Within PET-OMat-S (machine-learned potential), substitutional Zn on the Al site (Zn_Al) (site 1 of 2) in ordered Sc0.25Ga0.25Al0.5N (P3m1, no. 156) (substitution level 1/8) is found to have a substitutional energy of 3.65 eV.

Within PET-MAD-S 1.6 (machine-learned potential), substitutional Hg on the In site (Hg_In) in ordered In0.5Ga0.5S (R3m, no. 160) (substitution level 1/7) (remark: doubtful: it includes the strain energy of another functional's geometry) is found to have a substitutional energy of 1.31 eV.